Simulation summary

* NaCuO2 (sodium cuprate(III)) (Cmcm): r2SCAN meta-GGA net magnetic moment μ 0.0 μB/atom
* Ge6Mn6Ti (Cmm2): r2SCAN meta-GGA net magnetic moment μ 1.2 μB/atom
* ZrMnCoIr (F-43m): r2SCAN meta-GGA net magnetic moment μ 1.3 μB/atom
* Cl6CrMnTl (F-43m): r2SCAN meta-GGA net magnetic moment μ 0.9 μB/atom
* I10Rb6Sn (P-31c): r²SCAN+rVV10 net magnetic moment μ 0.0 μB/atom
* AlSc2 (P-62m): r2SCAN meta-GGA (remark: the magnetic order is undecided) net magnetic moment μ 0.3 μB/atom
* Cu3TaS4 (copper tantalum sulfide) (P-43m): r2SCAN meta-GGA net magnetic moment μ 0.0 μB/atom
* CoB (cobalt monoboride) (Pnma): GGA-PBEsol net magnetic moment μ 0.0 μB/atom
* Lu2MnO4 (Fd-3m): r2SCAN meta-GGA net magnetic moment μ 0.0 μB/atom
* CsF4Ti (P4/mmm): GGA-PBE net magnetic moment μ 0.2 μB/atom
* BaCrCsF5 (I4/mmm): r²SCAN+U+rVV10 net magnetic moment μ 0.0 μB/atom
* NaInGe2O6 (C2/c): r2SCAN meta-GGA net magnetic moment μ 0.0 μB/atom